Simulation summary

formula  symmetry  functional  remark  ΔH_f [eV/atom]  experiment
Ni₂PdPtSi₂Ge₂  Pm  LDA  doubtful: it includes the strain energy of another functional's geometry  -0.52  -
L12 Pt3Ag  Pm-3m  r2SCAN  -  0.00  -
Y5InSe4  I4/m  BLYP  doubtful: it includes the strain energy of another functional's geometry  -1.52  -
CoNi2Au3Sn6  C2/m  LDA  doubtful: it includes the strain energy of another functional's geometry  -0.27  -
MgRbSbBr₆  P312  r2SCAN+D3(BJ)  -  -1.50  -
Mg2FeGa3  Cmcm  PET-OMat-S (machine-learned potential)  -  -0.17  -
CoFe₂Nb₃Ti₆  Cmmm  AM05  doubtful: it includes the strain energy of another functional's geometry  -0.18  -
Al₃Ag₄  Immm  MACE-MPA-0 (machine-learned potential)  -  -0.07  -
ordered Ru₂Si₀.₇₅Ge₀.₂₅  Pm  PBEsol  -  -0.35  -
Al₅NiRh₂Ru₂  P4mm  r2SCAN  -  -0.92  -
Fr3KBr4  Cmmm  PBEsol  -  -1.80  -
NiPt₂Co₂Fe₅  P4mm  PBEsol  -  -0.07  -
La2SiO5  P21/c  PBEsol  -  -3.39  -
Sn₂SrTe₃  Immm  BLYP  doubtful: it includes the strain energy of another functional's geometry  -0.74  -
ordered AgNbSe₀.₅S₂.₅  Cm  SG4  doubtful: it includes the strain energy of another functional's geometry  -0.67  -
GaYI₄  C2/m  LDA  doubtful: it includes the strain energy of another functional's geometry  -1.37  -
V2Al3  P4132  r2SCAN+D3(BJ)-ATM  -  -0.17  -
In2Al3GaAs4Sb2  P1  r2SCAN  -  -0.41  -
indium(III) telluride  R3̄c  HSE06  doubtful: it includes the strain energy of another functional's geometry  -0.31  In2Te3 (F-43m): formation enthalpy -47 kcal/mol (298 K)
Zn₃Co₂La₄  P2/m  MS1  doubtful: it includes the strain energy of another functional's geometry  -0.20  -
InCoY₂  Cmcm  PBEsol  -  -0.29  -
FeF2  C2/m  LDA  not the ground state; doubtful: it includes the strain energy of another functional's geometry  -1.92  FeF2 (P42/mnm): formation enthalpy -705.8 kJ/mol (298.15 K)
BiSn₃Cu₄  Pmm2  r2SCAN  -  0.06  -
PdCaBaO₃  C2/c  LDA  doubtful: it includes the strain energy of another functional's geometry  -2.24  -